* SiH<sub>3</sub>Cl* dissociation to SiH<sub>3</sub>* + Cl* on the CoSi(100) surface exposing both Co and Si: rev-vdW-DF2 (remark: this method missed its lab check; it probably has a faster way to split) activation barrier from the adsorbed reactant 0.40 eV, energy of the transition state relative to the gas-phase reactant -1.17 eV